## PbSnS₂ (P2₁/c), freestanding sheet, number of layers: 1
r2SCAN+rVV10 results
E_form: -0.5 eV/atom

## Ti₁₀FeSb₅ (C2)
r2SCAN results
a: 11.70 Å
unit cell dimension b: 10.46 Å
lattice parameter c: 5.237 Å

## Y₆As₂PS₃ (P1̄), Se_{S} defect (site 2 of 2), 1 out of 9
r2SCAN results
substitutional energy: 0.5 eV

## Zn₆S₅Se (Pm), V_{S}[0] defect (site 5 of 5), 24-site supercell, all Δμ = 0 relative to the elemental phases
PBEsol results
defect formation energy: 3.7 eV

## Sc₂Mo₂C₃ (C2/m), (001) surface, film thickness 15.5 Å
TASK results
density of electronic states g(E) within roughly 0.2 eV on either side of the Fermi level: 0.444 states/eV per atom

## Nb₅WC₂N₄ (P3m1), V_{Nb}[0] defect (site 4 of 5), cell size N_atoms = 48
MGGAC results
density of electronic states g(E) within roughly 0.4 eV on either side of the Fermi level: 0.260 states/eV per atom

## K2UO4 (I4/mmm), (001) surface, 6.6 Å film
r2SCAN+SOC results
remark: doubtful: it includes the strain energy of another functional's geometry
surface energy per unit area: 0.2 J/m²

## Ta₅Si₃ (Fmmm), Cd_{Ta} defect (4-fold site), 1 out of 20
r2SCAN results
substitutional energy: 3.4 eV